DFT results

otherwise H-covered Si(110), band of the Si-H stretch of SiH bonded to Si (one mode per cell) at the reacting site after the step Si2H5* → SiH* + SiH4(g) (at two bonded surface atoms (Si-Si2H5 and Si-H)), 1.3 nm² cell by rev-vdW-DF2 (remark: the product may have lower forms) => harmonic frequency 2012 cm-1